Simulation summary

At the PBEsol on HSE06 geometries level, a nitrogen–manganese defect pair (N(i)–Mn(Ga)) in hexagonal GaN (charge +1, spin 2, about Cs symmetry, nucleus: N with 1 N at 1.27 Å, 2 Ga at 2.01 Å and 1 Mn at 2.03 Å, part of the defect, 2.03 Å from the atom with the most spin) (remark: a state with opposed spins is lower; not HSE06's ground state) shows an a_iso(¹⁴N) of 3.40 MHz, a nitrogen-14 anisotropic hyperfine parameter (A∥ − a)/2 of 3.40 MHz, a ¹⁴N quadrupole coupling constant e²qQ/h of -1.79 MHz and a local spin population from Voronoi analysis of 0.233 electrons.

At the r2SCAN on HSE06 geometries level, aluminum-site vanadium in w-AlN (charge +1, spin 1/2, about Cs symmetry, nucleus: N with 1 V at 1.87 Å and 3 Al at 1.92 to 1.96 Å, 1.87 Å from the atom with the most spin) (remark: sensitive to the k-mesh; in a test radical the isotropic part was over 25% off the all-electron value) shows an a_iso(¹⁴N) of -3.65 MHz and a nitrogen-14 anisotropic hyperfine parameter (A∥ − a)/2 of 1.17 MHz.